Simulation summary

Calculations on orthorhombic AgPSe (100) in Pnma, #62 (d_slab = 18.4 Å) with DFT (LDA) yield an E_vac − E_F of 4.76 eV.
With r²SCAN+SOC, we obtain for rhombohedral RuLa2Si (11-20) in R3m, #160 (d_slab = 6.3 Å) an E_vac − E_F of 2.94 eV.
With DFT-PBEsol, we obtain for tetragonal Mn3Cr2V (110) in P4/mmm, #123 (d_slab = 9.9 Å) an E_vac − E_F of 4.89 eV.
Calculations on orthorhombic ZnMg2Si (010) in Amm2, #38 (d_slab = 7.8 Å) with BLYP yield an E_vac − E_F of 3.71 eV.
Calculations on a (100) surface slab of Ag6Pt5 (slab thickness ca. 9 Å, Miller indices {211} in the underlying cubic lattice, Au substitution at the outermost Pt positions) with DFT-r2SCAN yield an E_vac − E_F of 4.78 eV.
With r²SCAN+rVV10, we obtain for hexagonal Ga3CoTi2 (10-10) in P6_3/mmc, #194 (d_slab = 13.0 Å) an E_vac − E_F of 4.08 eV.
Calculations on monoclinic Al6Cu2NiPt (010) in Cm, #8 (d_slab = 8.3 Å) with DFT-PBEsol yield an E_vac − E_F of 4.75 eV.
With mBEEF, we obtain for a (0001) surface slab of ZnPt6La2 (thickness: approx. 12 Å, indexing: ordered cell, substitution: Ni for outermost Pt) an E_vac − E_F of 4.38 eV.
Calculations on the (100) surface of Zr8Cu in I4/mmm (14.2 Å film) with DFT-PBEsol yield an E_vac − E_F of 3.47 eV.
Calculations on cubic AlFeCr2 (110) in F-43m, #216 (d_slab = 8.0 Å) with WC (remark: doubtful) yield an E_vac − E_F of 4.60 eV.
With optB86b-vdW+U+SOC, we obtain for a (0001) surface slab of AgRu2Y4 (slab thickness of about 8 Å, surface indexed in the ordered cell) an E_vac − E_F of 2.82 eV.
Calculations on orthorhombic Pd3La3Ge (010) in Imm2, #44 (d_slab = 4.3 Å) with r²SCAN+SOC yield an E_vac − E_F of 3.05 eV.
Calculations on orthorhombic Pd2B (110) in Pnnm, #58 (d_slab = 10.4 Å) with DFT-PBEsol yield an E_vac − E_F of 4.51 eV.
Calculations on the (110) surface of MgScAu2 in Fm-3m (11.7 Å film) with DFT-r2SCAN yield an E_vac − E_F of 3.88 eV.
Calculations on tetragonal VTiAs (100) in P4/nmm, #129 (d_slab = 7.1 Å) with DFT-HSE06 (remark: doubtful) yield an E_vac − E_F of 3.99 eV.
Calculations on tetragonal CuFeHf2 (110) in P4/mmm, #123 (d_slab = 6.6 Å) with HSE12 (remark: doubtful) yield an E_vac − E_F of 4.12 eV.
With BEEF-vdW, we obtain for monoclinic GaInAuCa (100) in C2/m, #12 (d_slab = 10.4 Å) an E_vac − E_F of 3.37 eV.
Calculations on orthorhombic ZnPdYb (001) in Pnma, #62 (d_slab = 7.8 Å) with DFT-PBEsol yield an E_vac − E_F of 2.86 eV.
With DFT (LDA), we obtain for monoclinic GaCuV2 (010) in P2_1/m, #11 (d_slab = 7.8 Å) an E_vac − E_F of 4.28 eV.
With r²SCAN+D3(BJ), we obtain for rhombohedral TiWNb2C4 (11-20) in R3m, #160 (d_slab = 7.7 Å) an E_vac − E_F of 3.89 eV.
Calculations on the (010) surface of Ba4SrAu in P21/m (16.7 Å film) with BLYP+D3(BJ) yield an E_vac − E_F of 0.43 eV.
Calculations on Pb substituting for In in a sheet of InSbSe3 (1 in 4) with EV93 (remark: doubtful) yield an E_vac − E_F of 4.92 eV.
Calculations on tetragonal WSi (001) in P4/nmm, #129 (d_slab = 11.2 Å) with DFT-PBEsol yield an E_vac − E_F of 4.33 eV.
With DFT-r2SCAN, we obtain for the (010) surface of RuCoCu2Al5 in Imm2 (12.3 Å film) (remark: doubtful) an E_vac − E_F of 4.34 eV.